monoclinic Al₃InGa₂Te₆ [Cm, no. 8] by PET-OMat-S (machine-learned potential) → transverse acoustic velocity vT in polycrystalline form 1.685 km s⁻¹, Debye temperature ΘD from the average sound velocity 184.6 K
TiV2Ru [F-43m] by PBEsol → ΔHf -0.3 eV per atom